[r2SCAN] tetragonal Rb2YCuSb2 (space group P-4m2, #115): ΔHf = -0.67 eV per atom
[r2SCAN] tetragonal Mg (space group I4/mmm, #139): ΔHf = 0.03 eV per atom
[r2SCAN] hexagonal LaRh2Ga (space group P63/mmc, #194): ΔHf = -0.77 eV per atom
[r2SCAN+rVV10] monoclinic CsCrCl3 (space group P21/c, #14): ΔHf = -1.85 eV per atom
[r2SCAN] trigonal Eu2AsH2 (space group P-3m1, #164): ΔHf = -0.90 eV per atom
[r2SCAN] Ca3NbBi5 (space group P63/mcm): ΔHf = -0.55 eV per atom
[r2SCAN] ThZrO4 (space group P-4m2): ΔHf = -3.84 eV per atom
[r2SCAN+rVV10] orthorhombic K5Cu2Cl8 (space group Immm, #71): ΔHf = -1.71 eV per atom
[r2SCAN+rVV10] tetragonal RbNbO2S (space group P4mm, #99): ΔHf = -2.20 eV per atom
[r2SCAN+rVV10] orthorhombic Cs2NaSbSe4 (space group Fddd, #70): ΔHf = -0.94 eV per atom
[r2SCAN+D4] triclinic ScZr4Cl5 (space group P-1, #2): ΔHf = -1.62 eV per atom
[r2SCAN+rVV10] cubic Cs2PbSnI6 (space group Fm-3m, #225): ΔHf = -1.09 eV per atom
[r2SCAN+U] orthorhombic Mn2OF3 (space group Imma, #74): ΔHf = -2.64 eV per atom
[r2SCAN+rVV10] monoclinic ThP2O7 (space group C2/c, #15): ΔHf = -2.98 eV per atom
[r2SCAN+rVV10] orthorhombic ordered FrI0.5Br2.5 (space group Fmmm, #69): ΔHf = -1.06 eV per atom
[r2SCAN] rhombohedral HfTaCo4Al2 (space group R-3m, #166): ΔHf = -0.52 eV per atom
[r2SCAN] orthorhombic TiSi5O12 (space group I222, #23): ΔHf = -3.03 eV per atom
[r2SCAN] cubic Ni9Cu3Ga4 (space group Pm-3m, #221): ΔHf = -0.24 eV per atom
[r2SCAN] CsRbHgCl4 (space group Ama2): ΔHf = -1.65 eV per atom
[r2SCAN] orthorhombic Mn2ZrSe4 (space group Cmmm, #65): ΔHf = -1.17 eV per atom
[r2SCAN+rVV10] tetragonal PbMgSiTe4 (space group I-4, #82): ΔHf = -0.41 eV per atom
[r2SCAN] AgPb2(PO4)2 (space group P-1): ΔHf = -1.84 eV per atom
[r2SCAN] orthorhombic Ca2NiGe (space group Cmcm, #63): ΔHf = -0.46 eV per atom
[r2SCAN] orthorhombic LaAuIn (space group Pnma, #62): ΔHf = -0.83 eV per atom
[PBE] rhombohedral Cs4HgP2 (space group R-3m, #166): ΔHf = -0.38 eV per atom
[HSE06] tetragonal Na2WO4 (space group I-42d, #122): ΔHf = -2.15 eV per atom [expt.: Na2WO4 (cubic, Fd-3m): formation enthalpy -1541.8 kJ/mol, or -2.2828 eV/atom (298 K)]
[r2SCAN] orthorhombic BeCN2 (space group Cmm2, #35): ΔHf = -0.49 eV per atom
[r2SCAN] cubic CdMn4Fe3O12 (space group Im-3, #204): ΔHf = -1.74 eV per atom
[PBE] tetragonal Bi3O3ClF2 (space group P4/nmm, #129): ΔHf = -1.59 eV per atom
[r2SCAN+rVV10] rhombohedral La2RuI2 (space group R-3m, #166): ΔHf = -1.00 eV per atom
[r2SCAN+U] monoclinic Rb4CrO(CO3)2(HCO3) (space group Pm, #6): ΔHf = -1.85 eV per atom
[PBE] monoclinic Rb3LuBr6 (space group P21/c, #14): ΔHf = -1.84 eV per atom